| formula | symmetry | case | method | remark | result |
|---|---|---|---|---|---|
| RuAsSb | Pmn21 | - | PBE | doubtful: it includes the strain energy of another functional's geometry | heat of formation -0.25 eV atom⁻¹ |
| KSn2AsF2 | P-6m2 | at 2 GPa | PBEsol | - | unit-cell parameter a 3.785 Å; unit-cell parameter c 10.09 Å; theoretical density 5.166 g cm⁻³; mean nearest-neighbor separation 2.741 Å |